Computed values

Nb$_7$Mo$_5$ (No. 65) by r2SCAN → Im ε$_{inter}$ at ħω = 0.5 eV 63, Im ε$_{inter}$ at ħω = 0.75 eV 40, Im ε$_{inter}$ at ħω = 1 eV 30, Im ε$_{inter}$ at ħω = 1.25 eV 26, Im ε$_{inter}$ at ħω = 1.5 eV 27, Im ε$_{inter}$ at ħω = 2 eV 26